Simulation summary

At the SevenNet-l3i5 (machine-learned potential) level, Cs<sub>4</sub>NiPtSe<sub>4</sub> in Cm shows a volume of 34.3 Å^3/atom.